First-principles data

According to HSE06 hybrid DFT, Rb4CdI6 in Im-3m has a calculated bandgap of 3.22 eV.
According to HSE06 hybrid DFT, NaTl2AlF6 in Fm-3m has a calculated bandgap of 5.68 eV.
According to HSE06 hybrid DFT, Zn3TaO3F5 in Pmm2 has a calculated bandgap of 5.16 eV.
According to HSE06 hybrid DFT, Cs2CoF6 in Fm-3m has a calculated bandgap of 3.80 eV.
According to r2SCAN+U, MnO in I-43d has a calculated bandgap of 0.71 eV. Experimentally, MnO (manganosite, Fm-3m) has a band gap of 3.6 eV.
At the HSE06 hybrid DFT level, HgAl2Te2Cl4 in P2_1 shows a calculated bandgap of 3.44 eV.
According to r2SCAN+rVV10, Li3Lu2Cl9 in P1 has a calculated bandgap of 5.39 eV.
At the HSE06 hybrid DFT level, ScVAs2Te2 in Imm2 shows a calculated bandgap of 0.00 eV.
According to HSE06+D3, BaSiOTe2 in P212121 has a calculated bandgap of 2.68 eV.
According to HSE06 hybrid DFT, ordered Cs0.75Li0.25Sn in Cmcm has a calculated bandgap of 1.28 eV.
According to r2SCAN meta-GGA, YCo3Si in P4mm (spin polarisation off) has a calculated bandgap of 0.00 eV.
At the HSE06 hybrid DFT level, Cr4FeBe7 in P-3m1 shows a calculated bandgap of 0.00 eV.
According to HSE06 hybrid DFT, Rh2Sb in Pnma has a calculated bandgap of 0.00 eV.
According to HSE06 hybrid DFT, CsBCl4 in P4_2/nmc has a calculated bandgap of 6.76 eV.
According to GW (G₀W₀@r2SCAN), KNaAl2S4 in P2_1 (start: r²SCAN) has a calculated bandgap of 5.60 eV.
According to HSE06 hybrid DFT, Ra4TiSi3O12 in P1 has a calculated bandgap of 5.47 eV.